DFT results

Task: estimate the HSE06 (relaxed in HSE06) result for oxygen vacancy in amorphous indium–tin–zinc oxide (In:Sn:Zn atomic ratio 4:1:1) (mean over sites) (remark: a learned potential made the glass; probably too shallow; leaves out levels buried in the valence band, so may be too shallow; some of its traps are shallow in r2SCAN, and may ionise in a larger cell).
Answer: Ed − EC (filled KS defect level), q = 0 -0.92 eV

Q: What does HSE06 (relaxed in HSE06) give for interstitial H in amorphous In-Sn-Zn oxide (In:Sn:Zn = 3:1:2) (mean over sites) (remark: a learned potential made the glass; not checked against measurements; leaves out levels buried in the valence band, so may be too shallow; some of its traps are shallow in r2SCAN, and may ionise in a larger cell)?
A: The occupied Kohn-Sham defect eigenvalue with respect to the CBM at charge -1, OH group beside two trapped electrons is -0.83 eV.

Q: What does DFT-HSE06 give for interstitial H in amorphous In-Sc oxide (In:Sc = 5:1) (mean over sites) (remark: a learned potential made the glass; not checked against measurements; leaves out levels buried in the valence band, so may be too shallow; some of its traps are shallow in r2SCAN, and may ionise in a larger cell)?
A: The occupied Kohn-Sham defect eigenvalue with respect to the CBM at charge -1, OH group beside two trapped electrons is -0.85 eV.

Q: What does DFT-HSE06 give for an O vacancy in amorphous In-Ga-Sn oxide (In:Ga:Sn = 4:1:1) (mean over 3 sites with 2 In + 1 Ga around the O site) (remark: a learned potential made the glass; probably too shallow; leaves out levels buried in the valence band; some of its traps are shallow in r2SCAN, and may ionise in a larger cell)?
A: The Ed − EC (filled KS defect level), q = 0 is -1.34 eV.